DFT results

- near-interface Si vacancy, HfO2/SiO2 on (110) Si, 6.5 Å into the Si from interface 4, the lower (110) face of Si against SiO2, at a site bonded to 4 Si: HSE06 (remark: one site in one model) net spin moment (charge state +1) 1 μB, shortest distance across the vacancy, Si-Si (charge state +1) 2.89 Å, largest Hirshfeld spin of one atom, on Si (charge state +1) 0.47 μB